At the r2SCAN+rVV10 level, wurtzite Al0.67Sc0.33N with Zn on 4.17% of the cation sites and O on 4.17% of the anion sites (stress-free, one quasi-random Al30Sc16Zn2N46O2 cell, single domain) (remark: this method missed its lab check) shows a d33 of 28.8 pm/V, a d31 of -9.9 pm/V, a d15 of -2.3 pm/V and a clamped-film piezoelectric coefficient d33,f along c of 15.12 pm/V. At the r2SCAN+rVV10 level, 12.5 cat% Al-doped polar orthorhombic HfO2 (Pca21) with charge-compensating vacancies on 3.12% of the oxygen sites and dopants sequentially filling neighboring cation layers perpendicular to the c axis (cell and ions relaxed to zero stress, Hf28Al4O62 cell, single-domain state, 1 along the long axis, 3 along P measured from the fluorite phase) (remark: not checked against measurements; uncertain, as one strain is very soft) shows a d33 of -1.7 pm/V, a d31 of -5.8 pm/V, a d32 of -0.9 pm/V, a d15 of -7.4 pm/V and a d24 of 14.4 pm/V. At the r2SCAN+rVV10 level, polar orthorhombic (Pca21) Hf0.5Zr0.5O2 with Sc on 3.12% of the cation sites and Ta on 3.12% of the cation sites (stress-free, one quasi-random Hf15Zr15ScTaO64 cell, single domain, axis 1 the long one and 3 along the polarization as counted from fluorite) (remark: not checked against measurements) shows a d33 of -2.3 pm/V, a d31 of -2.8 pm/V, a d32 of -2.3 pm/V, a d15 of -2.8 pm/V, a d24 of 7.3 pm/V and a clamped-film piezoelectric coefficient d33,f along c of -3.88 pm/V. According to r2SCAN+rVV10, polar orthorhombic (Pca21) ZrO2 with Y on 12.5% of the cation sites and compensating vacancies on 3.12% of the O sites (stress-free, one quasi-random Zr28Y4O62 cell, single domain, axis 1 the long one and 3 along the polarization as counted from fluorite) (remark: not checked against measurements; a more distorted form of the stress-free polar phase is lower) has a d33 of -2.0 pm/V, a d31 of 1.5 pm/V, a d32 of -3.3 pm/V, a d15 of 0.5 pm/V, a d24 of 11.1 pm/V and a clamped-film piezoelectric coefficient d33,f along c of -2.70 pm/V. At the r2SCAN meta-GGA level, w-Al0.67Sc0.33N with Be at 6.25% of the metal sites and charge-balancing vacancies at 2.08% of the N sites (single-domain, fully relaxed Al29Sc16Be3N47 supercell, one special quasi-random structure) (remark: the same calculation in r2SCAN+rVV10 missed its lab check) shows a d33 of 20.7 pm/V, a d31 of -7.5 pm/V, a d15 of -2.9 pm/V and a clamped-film piezoelectric coefficient d33,f along c of 11.89 pm/V. According to r2SCAN meta-GGA, Pca2₁ ZrO2 with 9.38% Be on cation sites, compensated by vacancies on 4.69% of O sites (zero stress, single Zr29Be3O61 SQS, single domain, axis 1 ∥ long axis, axis 3 ∥ P (fluorite reference)) (remark: not checked against measurements; a more distorted form of the stress-free polar phase is lower) has a d33 of 0.7 pm/V, a d31 of -0.6 pm/V, a d32 of -1.3 pm/V, a d15 of 0.9 pm/V, a d24 of 9.3 pm/V and a clamped-film piezoelectric coefficient d33,f along c of 0.04 pm/V. According to DFT-LDA, Mg and Ti co-doped wurtzite Al0.67Sc0.33N (4.17% and 4.17% of cation sites, respectively) (single-domain, fully relaxed Al28Sc16Ti2Mg2N48 supercell, one special quasi-random structure) (remark: the same calculation in r2SCAN+rVV10 missed its lab check) has a d33 of 51.7 pm/V, a d31 of -17.8 pm/V, a d15 of -2.2 pm/V and a clamped-film piezoelectric coefficient d33,f along c of 19.87 pm/V. At the r2SCAN+rVV10 level, wz-AlN with Hf and compensating vacancies on 12.5% and 4.17% of the cation lattice sites, respectively (single-domain, fully relaxed Al40Hf6N48 supercell, one special quasi-random structure) (remark: this method missed its lab check) shows a d33 of 12.9 pm/V, a d31 of -4.3 pm/V, a d15 of -2.3 pm/V and a clamped-film piezoelectric coefficient d33,f along c of 9.20 pm/V. According to DFT-LDA, Pca21-phase ZrO2 doped with 6.25% Y and 3.12% Si (cation-site basis) and containing 1.56% compensating O vacancies (O-site basis) (zero stress, single Zr29Y2SiO63 SQS, single domain, axis 1 ∥ long axis, axis 3 ∥ P (fluorite reference)) (remark: not checked against measurements; functionals disagree widely) has a d33 of -1.9 pm/V and a clamped-film piezoelectric coefficient d33,f along c of -2.37 pm/V. According to r2SCAN meta-GGA, Sr and Ti co-doped wurtzite AlN (12.5% and 12.5% of cation sites, respectively) (single-domain, fully relaxed Al36Sr6Ti6N48 supercell, one special quasi-random structure) (remark: the same calculation in r2SCAN+rVV10 missed its lab check) has a d33 of 6.3 pm/V, a d31 of -2.6 pm/V, a d15 of -3.6 pm/V and a clamped-film piezoelectric coefficient d33,f along c of 4.34 pm/V. At the DFT-LDA level, Pca2₁ HfO2 with 9.38% Mg on cation sites, compensated by vacancies on 4.69% of O sites (zero stress, single Hf29Mg3O61 SQS, single domain, axis 1 ∥ long axis, axis 3 ∥ P (fluorite reference)) (remark: not checked against measurements; uncertain, as one strain is very soft; functionals disagree widely) shows a d33 of -6.3 pm/V. According to r2SCAN meta-GGA, Mg and V co-doped wurtzite AlN (8.33% and 4.17% of cation sites, respectively) (single-domain, fully relaxed Al42Mg4V2N48 supercell, one special quasi-random structure) (remark: the same calculation in r2SCAN+rVV10 missed its lab check) has a d33 of 6.0 pm/V, a d31 of -2.4 pm/V, a d15 of -2.3 pm/V and a clamped-film piezoelectric coefficient d33,f along c of 4.46 pm/V. At the GGA-PBEsol level, Mg and Ta co-doped wurtzite AlN (16.7% and 8.33% of cation sites, respectively) (single-domain, fully relaxed Al36Mg8Ta4N48 supercell, one special quasi-random structure) (remark: the same calculation in r2SCAN+rVV10 missed its lab check) shows a d33 of 10.7 pm/V, a d31 of -4.0 pm/V, a d15 of -3.2 pm/V and a clamped-film piezoelectric coefficient d33,f along c of 7.31 pm/V. According to r2SCAN meta-GGA, wurtzite AlN with Mg on 25% of the cation sites and Sn on 25% of the cation sites (stress-free, one quasi-random Al24Mg12Sn12N48 cell, single domain) (remark: the same calculation in r2SCAN+rVV10 missed its lab check) has a d33 of 7.7 pm/V, a d31 of -3.2 pm/V, a d15 of -4.3 pm/V and a clamped-film piezoelectric coefficient d33,f along c of 5.53 pm/V. According to r2SCAN+rVV10, La-doped, O-deficient Pca2_1 ZrO2 with La on 6.25% of cation sites and O vacancies on 1.56% (charge-compensating) plus 1.56% (uncompensated) of the O sites (zero stress, single Zr30La2O62 SQS, single domain, axis 1 ∥ long axis, axis 3 ∥ P (fluorite reference)) (remark: not checked against measurements; the gap is narrow, which makes responses unsure) has a d33 of -3.4 pm/V, a d31 of -2.1 pm/V, a d32 of -3.8 pm/V, a d15 of -3.5 pm/V, a d24 of 7.9 pm/V and a clamped-film piezoelectric coefficient d33,f along c of -5.37 pm/V. According to HSE06 hybrid DFT, indium-doped wurtzite AlN (8.33% of cation sites) with dopants filling consecutive basal planes in turn (no external stress, supercell composition Al44In4N48, one polar domain) (remark: the same calculation in r2SCAN+rVV10 missed its lab check) has a d33 of 5.1 pm/V, a d31 of -2.2 pm/V, a d15 of -3.1 pm/V and a clamped-film piezoelectric coefficient d33,f along c of 3.85 pm/V. At the DFT-LDA level, Li and Si co-doped wurtzite AlN (2.08% and 4.17% of cation sites, respectively) (single-domain, fully relaxed Al45Si2LiN48 supercell, one special quasi-random structure) (remark: the same calculation in r2SCAN+rVV10 missed its lab check) shows a d33 of 6.2 pm/V, a d31 of -2.5 pm/V, a d15 of -3.2 pm/V and a clamped-film piezoelectric coefficient d33,f along c of 4.62 pm/V. At the r2SCAN meta-GGA level, Pca21-phase ZrO2 doped with 6.25% La and 6.25% Y (cation-site basis) and containing 3.12% compensating O vacancies (O-site basis) (zero stress, single Zr28La2Y2O62 SQS, single domain, axis 1 ∥ long axis, axis 3 ∥ P (fluorite reference)) (remark: not checked against measurements; the polar phase is strongly distorted; functionals disagree widely) shows a d33 of 0.2 pm/V and a clamped-film piezoelectric coefficient d33,f along c of -0.25 pm/V. At the r2SCAN+rVV10 level, wurtzite AlN with B on 8.33% of the cation sites and Gd on 8.33% of the cation sites (stress-free, one quasi-random Al40B4Gd4N48 cell, single domain) (remark: this method missed its lab check) shows a d33 of 7.3 pm/V, a d31 of -2.9 pm/V, a d15 of -3.3 pm/V and a clamped-film piezoelectric coefficient d33,f along c of 5.18 pm/V. According to DFT-LDA, wz-Zn0.67Mg0.33O alloyed with Se at an anion fraction of 2.08% (single-domain, fully relaxed Zn32Mg16O47Se supercell, one special quasi-random structure) (remark: the same calculation in r2SCAN+rVV10 missed its lab check) has a d33 of 15.3 pm/V, a d31 of -7.1 pm/V, a d15 of -11.7 pm/V and a clamped-film piezoelectric coefficient d33,f along c of 7.46 pm/V. According to GGA-PBEsol, polar orthorhombic (Pca21) ZrO2 with K on 6.25% of the cation sites and compensating vacancies on 4.69% of the O sites (stress-free, one quasi-random Zr30K2O61 cell, single domain, axis 1 the long one and 3 along the polarization as counted from fluorite) (remark: not checked against measurements; a more distorted form of the stress-free polar phase is lower) has a d33 of -1.9 pm/V, a d31 of -1.2 pm/V, a d32 of -4.8 pm/V, a d15 of -2.8 pm/V, a d24 of 7.3 pm/V and a clamped-film piezoelectric coefficient d33,f along c of -3.98 pm/V. At the HSE06 hybrid DFT level, w-Al0.67Sc0.33N:B with B at 2.08% of cation sites (single-domain, fully relaxed Al31Sc16BN48 supercell, one special quasi-random structure) (remark: the same calculation in r2SCAN+rVV10 missed its lab check) shows a d33 of 24.6 pm/V, a d31 of -8.8 pm/V, a d15 of -2.2 pm/V and a clamped-film piezoelectric coefficient d33,f along c of 13.14 pm/V. According to HSE06 hybrid DFT, wurtzite Al0.67Sc0.33N with Mg on 8.33% of the cation sites and O on 8.33% of the anion sites (stress-free, one quasi-random Al28Sc16Mg4N44O4 cell, single domain) (remark: the same calculation in r2SCAN+rVV10 missed its lab check) has a d33 of 34.2 pm/V, a d31 of -11.9 pm/V, a d15 of -2.1 pm/V and a clamped-film piezoelectric coefficient d33,f along c of 16.54 pm/V. At the r2SCAN+rVV10 level, wurtzite Al0.75Sc0.25N with Hf on 6.25% of the cation sites and compensating vacancies on 2.08% of the cation sites (stress-free, one quasi-random Al32Sc12Hf3N48 cell, single domain) (remark: this method missed its lab check) shows a d33 of 20.8 pm/V, a d31 of -7.3 pm/V, a d15 of -2.0 pm/V and a clamped-film piezoelectric coefficient d33,f along c of 12.39 pm/V.